Simulation summary

With DFT (r2SCAN), we obtain for hexagonal intermetallic CaAu2Ga3 [P6/mmm] a (ρλ)_c of 12.18 10⁻¹⁶ Ω m².
With DFT (r2SCAN), we obtain for hexagonal lead germanide PbGe [P63mc] (remark: doubtful; metallic, and in good metals electrons carry most of the heat; the lattice part leaves out scattering by electrons, so may be too high) a c-axis component of the lattice thermal conductivity tensor at room temperature of 15.42 W/m·K.
Calculations on hexagonal intermetallic Ru2Co [P63/mmc] with DFT (r2SCAN) (remark: doubtful; without LO-TO splitting) yield a highest-frequency Γ mode without LO–TO splitting of 295 1/cm.
Calculations on Sr4SeS3 [Pm-3m] with PET-OMat-S (machine-learned potential) yield a bulk modulus B of 44 GPa.
Calculations on HfN2O6F2 [P-3m1] with HSE06+D3 (remark: doubtful: two programs disagree under rVV10; without LO-TO splitting) yield a highest-frequency Γ mode without LO–TO splitting of 1178 1/cm.
With hybrid DFT (HSE06), we obtain for orthorhombic ordered FrMnBr0.5Cl2.5 [Amm2] (remark: not the ground state) a distance from bromine to the furthest atom in its first coordination sphere of 2.719 Å.
Calculations on monoclinic As3 Ba3 In2 P1 [C2] (P = 4 GPa) with PET-OMat-S (machine-learned potential) yield a cell volume per atom of 29.9 Å^3/atom.
With DD-RSH-CAM, we obtain for the calcium oxide CaO (-0.8% biaxial strain parallel to (111)) a calculated smallest direct gap of 7.577 eV. In experiments on unstrained CaO (NaCl structure, Fm-3m), the smallest direct gap is 6.88 eV (2 K, at X).
With hybrid DFT (HSE06), we obtain for trigonal Al5 As5 Ga1 Sb1 [P3m1] a calculated E_gap of 0.93 eV.
Calculations on orthorhombic intermetallic BaPtAu4 [Cmmm] (P = 1 GPa) with HISS yield a calculated E_gap of 0.00 eV.
With PET-OMat-S (machine-learned potential), we obtain for Al2SbAs [P-4m2] (1 + 1 superlattice) a directionally averaged lattice thermal conductivity κL at room temperature of 37.78 W/m·K, a κ_lat ⊥ c at room temperature of 39.99 W/m·K, a c-axis component of the lattice thermal conductivity tensor at room temperature of 33.36 W/m·K and a direction-averaged lattice contribution to the thermal conductivity at room temperature with every element isotopically pure of 38.42 W/m·K.
With MN15-L, we obtain for tetragonal ordered AlP0.25As0.75 [P-4m2] a harmonic mean of the directional hole effective masses of 0.368 m_e.
Calculations on orthorhombic nickel arsenide NiAs2 [Pnnm] (constrained to the NiP2 lattice) with SCAN yield a DOS within ~0.2 eV of EF of 0.265 states/eV per atom.
Calculations on PbCaF4 [P4/mmm] with SCAN+rVV10 yield a cell volume per atom of 15.1 Å^3/atom.
Calculations on trigonal ordered Cd0.5Hg0.5S [P3m1] (2:2 superlattice) with DFT-PBEsol yield a directionally averaged lattice thermal conductivity κL at room temperature of 2.272 W/m·K, a κ_lat ⊥ c at room temperature of 2.614 W/m·K and a direction-averaged lattice contribution to the thermal conductivity at room temperature with every element isotopically pure of 2.312 W/m·K.
Calculations on rhombohedral niobium tantalum carbide NbTa2C2 [R-3m] (constrained to the NbV2C2 lattice) with DFT-PBEsol yield a DOS within ~0.2 eV of EF of 0.290 states/eV per atom.
With r2SCAN+D3(BJ), we obtain for tetragonal Ag1 Hf1 Li2 Na1 S4 [P-42m] an enthalpy of formation of -1.36 eV per atom.
Calculations on cubic Ni2 O4 Si1 [Fd-3m] (+0.8% biaxial strain parallel to (110)) with Hartree-Fock yield a net magnetic moment μ of 0.57 μ_B/atom.
Calculations on cubic cesium mercury lead chloride Cs2HgPbCl6 [Fm-3m] with DFT-PBEsol yield a calculated smallest direct gap of 2.063 eV.
Calculations on rhombohedral sodium rhodium sulfide NaRhS2 [R-3m] with DFT (LDA) yield a conduction-band effective mass of 0.34 m_e.
Calculations on tetragonal Br2 I2 La3 O4 Y1 [I4mm] with HSE06+D3(BJ) yield a bulk modulus B of 45 GPa.
With SCAN, we obtain for hexagonal calcium copper aluminum silicide Ca3CuAl3Si2 [P-62m] a cell volume per atom of 19.7 Å^3/atom.
Calculations on cubic ordered CoSi0.5Ge1.5 [Pn-3m] with PET-OMAD-S (machine-learned potential) yield a polycrystalline transverse sound velocity of 2.801 km s⁻¹ and a θD from the mean sound velocity of 389.0 K.
Calculations on Ta2V4C3 [P3m1] with SevenNet-0 (machine-learned potential) yield a C44 of 56.47 GPa, a Poisson's ratio from the Hill-averaged bulk and shear moduli of 0.329, a speed of sound (longitudinal, polycrystalline) of 5.455 km s⁻¹, a polycrystalline transverse sound velocity of 2.755 km s⁻¹ and a θD from the mean sound velocity of 398.3 K.